When rhombohedral In6WO12 (R-3) is calculated with hybrid DFT (HSE06), the calculated least direct gap is 3.72 eV. We ran r2SCAN+rVV10 on orthorhombic ZnInAlS4 (Imma) and found that its volume is 20 Å³ per atom. We ran r2SCAN with the gap of G₀W₀@r2SCAN, with independent particles on trigonal MgBe2N2 (P-3m1) (gap: G0W0) and found that its highest principal long-wave refractive index is 2.02 and its energy of the single oscillator that stands for its dispersion is 11.5 eV. We ran AMSET without the carriers' screening of phonons (r2SCAN's bands fitted to HSE06's, with spin-orbit coupling) on orthorhombic LiTlPbO4 (Imma) and found that its mobility of electrons at 600 K by AMSET is 25 cm²/(V s), its peak power factor with electrons at 600 K by AMSET is 2.2 μW/(cm K²), its Seebeck coefficient with 10¹⁹ electrons per cm³ at 600 K by AMSET is -226 μV/K, its peak figure of merit with electrons at 600 K for an assumed lattice is 0.12, its mobility of electrons at 600 K by AMSET along the second-best axis is 26 cm²/(V s) and its rate at which polar phonons scatter electrons in the pure crystal at 600 K is 196.0 per ps.